Computed values

crystal, space group, system, functional, remark, result
Cu2GaInO4, P-3m1, -, PBEsol, -, shear modulus (Hill average) 43.60 GPa; Young's modulus (Hill average) 118.9 GPa; elastic constant C11 187.8 GPa; elastic constant C12 85.86 GPa; elastic constant C13 110.6 GPa
CdZnS2, P3m1, under uniaxial strain of +1.5% in the [1-100] direction, Stillinger-Weber (force field), -, volume 22 Å³ per atom
HfZrO4, Pc, (100) in-plane biaxial strain of +2%, LDA, -, longest distance from O to its first shell of neighbours 2.271 Å; strain normal to the (100) plane -1.586 %
Hg4S3Te, I-42m, (001) in-plane biaxial strain of +1.2%, Stillinger-Weber (force field), -, volume 27 Å³ per atom
K2TaNbO6, P4/mmm, -, rSCAN, doubtful, hole mass (harmonic mean over directions) 1.463 m_e
C54-TiSi2, -, under uniaxial strain of +1.2% in the [010] direction, PW91, "doubtful: the average over energy may be far from the value at the Fermi level itself, and can even change the other way", density of states within about 0.2 eV of the Fermi level 0.375 states/eV per atom
Fe2OTe, P21/m, constrained to the Co2OTe lattice, PBE, -, net magnetic moment 0.0 μB per atom
C, -, "2D sheet, -1% in-plane biaxial strain", LDA, -, calculated band gap 0.0 eV